Calculated properties

With RPA+ on r²SCAN's orbitals, we obtain for vacancy-mediated Li diffusion on the Zn sublattice in wurtzite ZnO (triply negative) (remark: The guest and the vacancy have formal charges of one sign, so they may repel, and be kept together only by the definition; this method missed its lab check) a migration barrier (within the (0 0 1) plane) of 1.08 eV.
With HSE06, we obtain for the Mg_In-Mg_In complex in bixbyite In2O3 (remark: the host may rearrange around Mg_In–Mg_In(+1); the host may rearrange around Mg_In(+1)) a binding energy (positive if they attract) (Fermi level at the host's own trapped hole's level) of 1.23 eV.
With r2SCAN, we obtain for a random alloy of W0.5Cr0.5B [I41/amd] a mean sizes of spin moments in atomic spheres (Cr) of 1.02 μB.
With r²SCAN with HSE06 band edges, we obtain for an Al_Zn center in ZnGa2SiAs4 [I-42m] (in the growth that favours it most) a formation energy with Fermi level at valence band top (charge +1) of -0.37 eV, a formation energy with Fermi level at valence band top (charge 0) of 1.30 eV and a formation energy with Fermi level at valence band top (charge -1) of 3.41 eV.
With r2SCAN, we obtain for Magnéli phase V6O11 a formation energy of -2.7 eV/atom. Measurements on V6O11 (P-1) find a formation enthalpy of -4096.8 kJ/mol (298 K).
Calculations on Al migration by the interstitial mechanism in ScAl3 [P63/mmc] (path: the easiest) with r²SCAN on a learned potential's paths yield a migration barrier of 0.05 eV.
With HSE06, we obtain for P on S's site next to Ti on Mo's site in 2H-MoS2 [P63/mmc] a binding energy (positive if they attract) (Fermi level at the valence band's top) of -0.25 eV, a binding energy (positive if they attract) (Fermi level at mid-gap) of -0.81 eV and a binding energy (positive if they attract) (between neutral defects) of -0.25 eV.
Calculations on the (10-11) surface of Ba7Pd(BO3)6 [R-3] (ending in B over O, from the bulk band edges) with HSE06 yield an ionization energy of 6.5 eV.